Simulation summary

The etch step (*Ge)2(*GeH)Ge(OH) + HF(g) + HF(g) → (*Ge)2GeF(OH) + *GeH2 + HF(g) (HF breaking the Ge-Ge dimer bond, with a second HF as the proton's relay) on Ge(100)-(2×1), with one OH and one H on each dimer, and every OH on the same side of the row (at the Ge that starts bonded to O at 1.80, Ge at 2.44, Ge at 2.45 and Ge at 2.51 Å, whose 2.51 Å bond breaks, 1.28 nm² cell) was studied in r²SCAN+rVV10 (remark: not checked against measurements), where its E_coads (both molecules before reaction, negative when bound) equals -1.70 eV, its ΔE (separated reactants → separated products) equals -0.56 eV, its final-state energy relative to the separated reactants (products still adsorbed) equals -1.02 eV and its desorption energy E_des of the volatile product equals 0.46 eV.
The etch step (*O)2SiF2 + HF(g) + H2O(g) → (*O)SiF3 + *OH + H2O(g) (HF breaking the Si-O back bond, with H2O as the proton's relay; once the site has reacted with 1 HF) on a-SiO₂ with 4.1 F atoms/nm² (at the Si atom initially bonded to two F (1.56, 1.57 Å) and two O (1.60, 1.60 Å), 1.60 Å bond cleaved, 1.45 nm² surface cell) was studied in HSE06-D3(BJ)//r²SCAN+rVV10 with a CCSD(T) cluster correction (remark: not checked against measurements; one patch of a glass that a learned potential made; one site of one small amorphous model; the surface is metastable, as it has a lower form), where its E_coads (both molecules before reaction, negative when bound) equals -0.81 eV, its ΔE (separated reactants → separated products) equals -0.60 eV, its final-state energy relative to the separated reactants (products still adsorbed) equals -1.06 eV and its desorption energy E_des of the volatile product equals 0.47 eV.
The etch step (*N)2(*NH)SiF + HF(g) + HF(g) → (*N)2SiF2···*NH2 + HF(g) (HF adding across the Si-N back bond (to *NH), with a second HF as the proton's relay) on β-Si₃N₄(0001) passivated by 6.0 NH₂ and 6.0 NH per nm² (cell area 1.50 nm²) was studied in RPBE//r²SCAN+rVV10 (remark: not checked against measurements; a proton is already shared or passed in the adsorbed state), where its E_coads of both molecules before reaction (negative if bound) equals -1.04 eV.
Within ωB97M-V//r²SCAN+rVV10, the etch step (*Ge)SiF3 + HF(g) + H2O(g) → *GeH + H2O(g) + SiF4(g) (HF breaking the last Si-Ge back bond, with H2O as the proton's relay; once the site has reacted with 2 HF) on Si₀.₅Ge₀.₅(100) 2×1 with a single H bonded to each dimer atom (initial Si site coordination: 3 F at 1.58/1.59/1.59 Å + 1 Ge at 2.37 Å, A_cell = 1.22 nm²) (remark: not checked against measurements; one random arrangement of the alloy) is found to have an E_coads of both molecules before reaction (negative if bound) of -0.80 eV, a ΔE_rxn (separated reactants → separated products) of -1.29 eV, an E(adsorbed products) − E(separated reactants) of -1.85 eV and a desorption energy (E_des) of both product molecules of 0.55 eV.
The etch step (*N)(*O)2Si(NH2) + HF(g) + NH3(g) → (*N)(*O)SiF(NH2) + *OH + NH3(g) (HF breaking the Si-O back bond, with NH3 as the proton's relay) on amorphous Si₂N₂O with NH₂, OH and NH surface densities of 1.7, 3.4 and 3.4 nm⁻², respectively (at the Si atom initially bonded to two O (1.63, 1.64 Å) and two N (1.71, 1.72 Å), 1.63 Å bond cleaved, 1.18 nm² surface cell) was studied in RPBE//r²SCAN+rVV10 (remark: not checked against measurements; a proton is already shared or passed in the adsorbed state; one patch of a glass that a learned potential made; one site of one small amorphous model; other bonds change too; the surface is metastable, as it has a lower form), where its E_coads (both molecules before reaction, negative when bound) equals -0.77 eV.
The etch step (*Si)2(*SiH)Si(NH2) + HF(g) + HF(g) → (*Si)(*SiH)SiF(NH2) + *SiH + HF(g) (HF breaking the Si-Si back bond, with a second HF as the proton's relay) on Si(100)-(2×1), with one NH2 and one H on each dimer, and every NH2 on the same side of the row (1.18 nm² cell) was studied in HSE06-D3(BJ)//r²SCAN+rVV10 with a ωB97M-V cluster correction (remark: not checked against measurements), where its E_coads (both molecules before reaction, negative when bound) equals -1.52 eV, its ΔE (separated reactants → separated products) equals -0.80 eV and its final-state energy relative to the separated reactants (products still adsorbed) equals -1.15 eV.
The etch step *Zr + *OH + HF(g) + H2O(g) → *Zr-F + H2O(g) + H2O(g) (HF turning OH into H2O, with H2O as the proton's relay) on hydroxylated monoclinic ZrO₂(1̄11) with 2.3 terminal OH, 2.3 bridging OH and 2.3 H₂O per nm² (in-plane cell area of 1.33 nm²) was studied in r²SCAN+rVV10 (remark: not checked against measurements), where its E_coads (both molecules before reaction, negative when bound) equals -1.75 eV, its ΔE (separated reactants → separated products) equals -0.28 eV, its energy of reaction for the most favourable site examined, with reactants and products at infinite separation equals -0.51 eV and its final-state energy relative to the separated reactants (products still adsorbed) equals -2.19 eV.
The etch step *AlF + *N + HF(g) + H2O(g) → *AlF-F + *N-H + H2O(g), where F is shared with Al (HF splitting its H-F bond over AlF and N, with H2O as the proton's relay) on AlN(10-10), with one F on each top Al and one H on each top N (0.93 nm² cell) was studied in r²SCAN+rVV10 (remark: not checked against measurements), where its E_coads (both molecules before reaction, negative when bound) equals -1.27 eV, its ΔE (separated reactants → separated products) equals 1.37 eV, its energy of reaction for the most favourable site examined, with reactants and products at infinite separation equals -0.03 eV and its final-state energy relative to the separated reactants (products still adsorbed) equals 0.64 eV.
Within RPBE//r²SCAN+rVV10, the etch step *Al + *OH + HF(g) + NH3(g) → *Al-F + H2O(g) + NH3(g) (HF turning OH into H2O, with NH3 as the proton's relay) on hydroxylated (11̄02) surface of α-Al₂O₃, with terminal and bridging OH at 4.1 and 4.1 nm⁻² respectively (in-plane cell area of 1.22 nm²) (remark: not checked against measurements) is found to have an E_coads (both molecules before reaction, negative when bound) of -1.44 eV, a ΔE (separated reactants → separated products) of -0.30 eV, an energy of reaction for the most favourable site examined, with reactants and products at infinite separation of -0.61 eV and a final-state energy relative to the separated reactants (products still adsorbed) of -1.90 eV.
The etch step *ZnF2 + *O + HF(g) + HF(g) → *ZnF2-F + *O-H + HF(g), where F is shared with Zn and Zn (HF splitting its H-F bond over ZnF2 and O, with a second HF as the proton's relay) on fluorinated wurtzite ZnO (0001) surface carrying 5.6 bridging F atoms per nm² (in-plane cell area of 1.08 nm²) was studied in rev-vdW-DF2//r²SCAN+rVV10 (remark: not checked against measurements; the polar slab has an unscreened field), where its E_coads (both molecules before reaction, negative when bound) equals -1.69 eV and its energy of reaction for the most favourable site examined, with reactants and products at infinite separation equals -0.68 eV.
Within HSE06-D3(BJ)//r²SCAN+rVV10, the etch step *GaCl2 + *N + HF(g) + H2O(g) → *GaCl2-F + *N-H + H2O(g), where F is shared with Ga (HF splitting its H-F bond over GaCl2 and N, with H2O as the proton's relay) on GaN(0001), with three Cl for every four top Ga atoms (1.05 nm² cell) (remark: not checked against measurements; other bonds change too; the polar slab has an unscreened field) is found to have an E_coads of both molecules before reaction (negative if bound) of -1.51 eV.